- clean TiN (100) facet, reaction Mo(NtBu)2(NMe2)2 → Mo(NtBu)2(NMe2)* + NMe2* (Mo(NtBu)2(NMe2)2 = bis(tert-butylimido)bis(dimethylamido)molybdenum) at a full inhibitor layer of bis(dimethylamino)dimethylsilane (bound by SiMe2(NMe2)2 → SiC4H12N* + C2H6N*; 1.1 per nm²), 1.78 nm² slab cell, gas phase at 10 Pa: transition-state theory on rev-vdW-DF2//r²SCAN+rVV10 (remark: not checked against measurements; with estimated vibrations) E_a(from adsorbed state, 250 °C) in the Arrhenius rate law 1.51 eV, log k (base 10, k in s⁻¹) for the surface reaction from the adsorbed state at 250 °C -5.9, log10 of the forward turnover frequency in s⁻¹ at 250 °C, neglecting the reverse reaction -15.8
- amorphous Si3N4 surface with 4.3 NH2 nm⁻² and 4.3 NH nm⁻², reaction N-H* + Mo(NtBu)2(NMe2)2 → N-Mo(NtBu)2(NMe2)* + HNMe2 (Mo(NtBu)2(NMe2)2 = bis(tert-butylimido)bis(dimethylamido)molybdenum) at a full inhibitor layer of acetylacetone (enol) (bound by Hacac + NH2* → C5H7O2* + NH3; 3.4 per nm²), 1.16 nm² slab cell, gas phase at 10 Pa: transition-state theory on ωB97M-V//r²SCAN+rVV10 (remark: not checked against measurements; crowded by its periodic images; from a constrained structure, not a true saddle; its edge-sharing tetrahedra may be unusually reactive; one patch of a glass that a learned potential made; the slab has a lower form; with estimated vibrations) log k (base 10, k in s⁻¹) for the surface reaction from the adsorbed state at 250 °C -58.5
- pseudomorphic V on bare TiN(111), ending in Ti, 1 monolayer: r²SCAN+rVV10 (remark: the slab's magnetism may be an artefact) E_vac − E_F 3.74 eV, shortest interfacial bond length to substrate Ti 2.71 angstrom, Bader charge per atom in the first layer -0.33 e, size of the outermost atomic layer's Hirshfeld spin moment, per atom 2.70 Bohr magnetons, E_d − E_F of the surface layer 1.10 eV
- W segregant at the Ti-terminated Ru(0001)/TiN(111) coincidence interface, substituting on the most compressed Ru site, one solute atom per 1.01 nm², matched at 16:13 surface cells, rotated by 13.9°, TiN strained by 0.3% and 0.3%: r2SCAN meta-GGA (remark: not checked against measurements; an idealized interface, with no sites tried inside the TiN) energy change on moving the solute from a substitutional site in bulk Ru to the segregation site 0.06 eV